At the EAM (force field) level, the (100) surface of Zr4Ag3 (I4/mmm) (5.0 Å film) shows a surface energy of 1.48 J/m2.
At the rSCAN level, the (010) facet of ordered Sn0.75Ge0.25O2 (#71) (thickness t = 9.9 Å) shows a calculated band gap of 0.92 eV.
According to PBEsol, Mg2Cd4S5Te (#8) has a volume of 25.6 Å³/atom.
According to r2SCAN, a (10-10)-oriented film of MgAl2B6 (film thickness ca. 14 Å, Miller–Bravais indices {11-20} in the hexagonal parent, Sn substitution at the outermost Al positions) (remark: doubtful) has a work function of 3.83 eV.
According to TM, the neutral point defect Sn_{S} (next to 3 Sn) in a sheet of HfSn2S3Se3 (27-atom supercell, referenced to the pure elements) (remark: doubtful: it includes the strain energy of another functional's geometry) has a formation energy of 1.46 eV.
At the r2SCAN level, the point defect Te_{Se} in La2AsSe (#123) (site fraction 1/8) shows a substitution energy of 1.09 eV.
According to rev-vdW-DF2, a nanosheet of WMoS3Te (#6) (2-layer stack) has an electron affinity of 4.85 eV.
According to PET-OMat-S (machine-learned potential), the neutral point defect v_{Cd} in Yb5Cu2Cd (#140) (32-atom supercell, referenced to the pure elements) (remark: doubtful: it relaxed to a cell whose proportions differ from the given one's by over 8%) has a formation energy of 1.77 eV.
At the r2SCAN+D3(BJ) level, a nanosheet of Mo2ReS4Se2 (#8) (2-layer stack) shows a mean distance to the nearest neighbour of 2.412 Å, a height between the outermost atoms of 9.510 Å and a mean spacing of the layers of 6.244 Å.
At the rVV10 level, the point defect Br_{Se} (site 1 of 9) in ordered HfSe1.8Te0.2 (#156) (site fraction 1/27) shows a density of states within about 0.4 eV of the Fermi level of 0.248 states/eV per atom.
At the PBEsol level, the (11-20) facet of Pb2CdSnSe4 (#160) (thickness t = 10.5 Å) shows an electron affinity of 4.16 eV.
At the SCAN0 level, Rb4Cu3AuO8 (Cm) shows a calculated band gap of 3.62 eV.
At the optPBE-vdW level, La3CuN3 (#123) shows a density of states within about 0.4 eV of the Fermi level of 0.237 states/eV per atom.
At the LDA level, the (010) facet of Ba2PdPH (#11) (thickness t = 6.6 Å) shows a calculated smallest direct gap of 0.845 eV.
According to r2SCAN, the neutral point defect Al_{i} in Al2SnWO8 (#8) (36-atom supercell, referenced to the pure elements) (remark: doubtful: it includes the strain energy of another functional's geometry) has a formation energy of -3.25 eV.
According to SOGGA, the point defect Cr_{Mo} (14-fold site) in TiNb2Mo4Al (#166) (site fraction 1/16) has a density of states within about 0.4 eV of the Fermi level of 0.980 states/eV per atom, a spin polarisation near the Fermi level of -1.25 %, a net spin moment of the cell of 0.992 μB and a largest spin moment on one atom of 1.082 μB.